When HCl* → Cl* + H* on C-precovered Mo(110) (5.3 C/nm²) (in-plane cell area 1.12 nm²) is calculated with RPBE//rev-vdW-DF2 (remark: an adsorbed state may be short-lived; the layer has a lower arrangement that the search missed; the saddle is mainly another motion than the bond's breaking), the forward activation barrier from the adsorbed reactant is 0.00 eV.